Simulation summary

At the r2SCAN+rVV10 level, the 119Sn Mössbauer effect in Ba$_2$ZnSnSe$_5$ (Cmc2$_1$) shows a chemical isomer shift of tin relative to SnO$_2$ or CaSnO$_3$ of 1.49 mm/s, a ΔE$_Q$(Sn) of 0.84 mm/s, an electric field gradient V$_{zz}$ at Sn of -10.1 ×10²¹ V/m² and a quadrupole asymmetry parameter for tin of 0.25.
According to r²SCAN, Nb$_{14}$MoIr (P4/mmm) has an incompressibility of 193 GPa.
At the r²SCAN level, Pr$_4$O$_4$Se$_3$ (Amm2) shows a number of 5d electrons per praseodymium atom in filled states of 1.4, a DOS-weighted average of E − E$_{VBM}$ over occupied Pr 5d states of -3.15 eV, a number of 2p electrons per oxygen atom in filled states of 4.8, a DOS-weighted average of E − E$_{VBM}$ over occupied O 2p states of -2.91 eV, a number of 4p electrons per selenium atom in filled states of 4.5 and a DOS-weighted average of E − E$_{VBM}$ over occupied Se 4p states of -2.09 eV.
At the r²SCAN level, LaGa2Ge (P4/mmm) shows a Drude plasma frequency of 6.80 eV, a square root of the mean-square Fermi velocity of 9.20 ×10⁵ m/s, a product of electrical resistivity ρ and carrier mean free path λ of 10.6 ×10⁻¹⁶ Ω m², a lowest Drude plasma frequency of 6.63 eV, a largest principal plasma frequency of 7.12 eV and a product of resistivity and electron mean free path along the most favourable axis of 9.77 ×10⁻¹⁶ Ω m².